DFT results

- AlTaCSi (R3m): PET-OMAD-S (machine-learned potential) volume 13.0 Å3/atom
- PtCu2 (Fm-3m): WC volume 15.6 Å3/atom